First-principles data

| compound | symmetry | theory | 5p-projected electron count per In site in the occupied bands | EF-referenced center of mass of the occupied In 5p partial DOS [eV] |
|---|---|---|---|---|
| InMg11La | C2/m | r2SCAN meta-GGA | 3.7 | -2.60 |